First-principles data

formation of NH3 and GaFCl2(H2O) from HF and GaCl2(NH2)(H2O) in aqueous solution, undissociated molecules at 1 mol/L in pure water, no explicit solvent / r2SCAN-D4/SMD//B3LYP-D4 (remark: checked against only a few measurements; the continuum hydrates HF too weakly) / ΔG of reaction (25 °C) 14.7 kJ mol⁻¹
formation of Si(CH3)(ONH2)(OSiH3)2 and SiH3(OH) from Si(CH3)(OSiH3)3 and NH2OH in aqueous solution, undissociated molecules at 1 mol/L in pure water, no explicit solvent / DLPNO-CCSD(T)/CBS//B3LYP-D4 plus ωB97M-V/SMD solvation (remark: checked against only a few measurements) / ΔG of reaction (25 °C) 16.9 kJ mol⁻¹
aqueous reaction H3PO4 + H10N6OSi4 (SMILES O[Si]12N[SiH]3N[SiH](N[SiH](N3)N1)N2) → H13N6O5PSi4 (SMILES N[SiH]1N[SiH]2N[SiH](N1)N[Si](O)(OP(=O)(O)O)N2), undissociated molecules at 1 mol/L in pure water, no explicit solvent / LC-ωPBE-D3(BJ)/SMD//B3LYP-D4 (remark: checked against only a few measurements) / ΔG of reaction (25 °C) -140.9 kJ mol⁻¹
formation of Si(OH)2(NH2)(SiH3) and H2 from SiH(OH)(NH2)(SiH3) and H2O in aqueous solution, undissociated molecules at 1 mol/L in pure water, no explicit solvent / LC-ωPBE-D3(BJ)/SMD//B3LYP-D4 (remark: checked against only a few measurements) / ΔG of reaction (25 °C) -81.5 kJ mol⁻¹
formation of H2SO4 and Si(OH)2(GeH3)(OGeH3) from S(O)2(OH)(OOH) and Si(OH)2(GeH3)2 in aqueous solution, undissociated molecules at 1 mol/L in pure water, no explicit solvent / ωB97M-V/SMD//B3LYP-D4 (remark: checked against only a few measurements) / ΔG of reaction (25 °C) -492.3 kJ mol⁻¹ / electronic energy change of the reaction -496.8 kJ mol⁻¹
formation of SiF(GeH3)3 and H2 from HF and SiH(GeH3)3 in aqueous solution, undissociated molecules at 1 mol/L in pure water, no explicit solvent / LC-ωPBE-D3(BJ)/SMD//B3LYP-D4 (remark: checked against only a few measurements; the continuum hydrates HF too weakly) / ΔG of reaction (25 °C) -65.2 kJ mol⁻¹
the aqueous reaction H2O + Ge(GeH3)(OGeH3)3 → GeH4 + Ge(OH)(OGeH3)3, undissociated molecules at 1 mol/L in pure water, no explicit solvent / ωB97M-V/C-PCM//B3LYP-D4 (remark: checked against only a few measurements) / ΔG of reaction (25 °C) -12.9 kJ mol⁻¹
formation of CH3COOH and Ge(OH)(SiH3)2(OGeH3) from CH3C(O)OOH and Ge(OH)(GeH3)(SiH3)2 in aqueous solution, undissociated molecules at 1 mol/L in pure water, no explicit solvent / LC-ωPBE-D3(BJ)/SMD//B3LYP-D4 (remark: checked against only a few measurements) / ΔG of reaction (25 °C) -361.9 kJ mol⁻¹